formula; space group; method; result
ScTa₂NbC₄; No. 10; DFT-r2SCAN; "imaginary part of the interband dielectric function at 3 eV 13; imaginary part of the interband dielectric function at 5 eV 13"
Nb₂MoPd; No. 123; DFT-r2SCAN; "imaginary part of the interband dielectric function at 0.5 eV 67; imaginary part of the interband dielectric function at 0.75 eV 55; imaginary part of the interband dielectric function at 1 eV 37; imaginary part of the interband dielectric function at 1.25 eV 27; imaginary part of the interband dielectric function at 1.5 eV 26; imaginary part of the interband dielectric function at 2 eV 33"
Ti₂Ta₄W₃; No. 164; DFT-r2SCAN; "imaginary part of the interband dielectric function at 3 eV 17; imaginary part of the interband dielectric function at 5 eV 18"
Ag₃F₂; No. 139; DFT-r2SCAN; "imaginary part of the interband dielectric function at 0.5 eV 0.00; imaginary part of the interband dielectric function at 0.75 eV 0.00; imaginary part of the interband dielectric function at 1 eV 0.00; imaginary part of the interband dielectric function at 1.25 eV 0.00; imaginary part of the interband dielectric function at 1.5 eV 0.00; imaginary part of the interband dielectric function at 2 eV 0.48"
Ni5P4; P63mc; DFT-r2SCAN; "imaginary part of the interband dielectric function at 0.5 eV 53; imaginary part of the interband dielectric function at 0.75 eV 36; imaginary part of the interband dielectric function at 1 eV 28; imaginary part of the interband dielectric function at 1.25 eV 31; imaginary part of the interband dielectric function at 1.5 eV 27; imaginary part of the interband dielectric function at 2 eV 21"
YFe2Si2B; P4/mmm; DFT-r2SCAN; "imaginary part of the interband dielectric function at 3 eV 14; imaginary part of the interband dielectric function at 5 eV 11"
Nb₂Pd₉Cu; No. 123; DFT-r2SCAN; "imaginary part of the interband dielectric function at 3 eV 25; imaginary part of the interband dielectric function at 5 eV 6.7"
YZr₄N₆; No. 63; DFT-r2SCAN; "imaginary part of the interband dielectric function at 0.5 eV 8.1; imaginary part of the interband dielectric function at 0.75 eV 13; imaginary part of the interband dielectric function at 1 eV 11; imaginary part of the interband dielectric function at 1.25 eV 5.7; imaginary part of the interband dielectric function at 1.5 eV 2.6; imaginary part of the interband dielectric function at 2 eV 0.86"
Ca₂AgAu₃Ge₄; No. 115; DFT-r2SCAN; "imaginary part of the interband dielectric function at 0.5 eV 80; imaginary part of the interband dielectric function at 0.75 eV 39; imaginary part of the interband dielectric function at 1 eV 33; imaginary part of the interband dielectric function at 1.25 eV 24; imaginary part of the interband dielectric function at 1.5 eV 12; imaginary part of the interband dielectric function at 2 eV 9.4"
CaCu₆Zn₆; No. 71; DFT-r2SCAN; "imaginary part of the interband dielectric function at 3 eV 6.1; imaginary part of the interband dielectric function at 5 eV 5.4"
VW₄Cr; No. 123; DFT-r2SCAN; "imaginary part of the interband dielectric function at 3 eV 21; imaginary part of the interband dielectric function at 5 eV 22"
AgGeTeSe; No. 99; r2SCAN+rVV10; "imaginary part of the interband dielectric function at 3 eV 8.4; imaginary part of the interband dielectric function at 5 eV 10"
YPd₅Ga₂; No. 139; DFT-r2SCAN; "imaginary part of the interband dielectric function at 0.5 eV 27; imaginary part of the interband dielectric function at 0.75 eV 37; imaginary part of the interband dielectric function at 1 eV 25; imaginary part of the interband dielectric function at 1.25 eV 24; imaginary part of the interband dielectric function at 1.5 eV 28; imaginary part of the interband dielectric function at 2 eV 18"
Ca₂La₃Pt₂; No. 12; DFT-r2SCAN; "imaginary part of the interband dielectric function at 0.5 eV 68; imaginary part of the interband dielectric function at 0.75 eV 47; imaginary part of the interband dielectric function at 1 eV 37; imaginary part of the interband dielectric function at 1.25 eV 29; imaginary part of the interband dielectric function at 1.5 eV 23; imaginary part of the interband dielectric function at 2 eV 12"
MgInBi; Pnma; r2SCAN+rVV10; "imaginary part of the interband dielectric function at 0.5 eV 19; imaginary part of the interband dielectric function at 0.75 eV 22; imaginary part of the interband dielectric function at 1 eV 61; imaginary part of the interband dielectric function at 1.25 eV 55; imaginary part of the interband dielectric function at 1.5 eV 45; imaginary part of the interband dielectric function at 2 eV 27"
Y₆BiAs₂Se₃; No. 12; r2SCAN+rVV10; "imaginary part of the interband dielectric function at 0.5 eV 48; imaginary part of the interband dielectric function at 0.75 eV 12; imaginary part of the interband dielectric function at 1 eV 4.9; imaginary part of the interband dielectric function at 1.25 eV 2.7; imaginary part of the interband dielectric function at 1.5 eV 2.1; imaginary part of the interband dielectric function at 2 eV 3.4"